Computed values

When CsNa2Sb (space group Fm-3m) is calculated with LDA, the elastic constant C44 is 8.20 GPa, the Poisson's ratio (Hill average) is 0.285, the longitudinal speed of sound in a polycrystal is 2.990 km/s, the transverse speed of sound in a polycrystal is 1.641 km/s and the elastic Debye temperature is 174.8 K.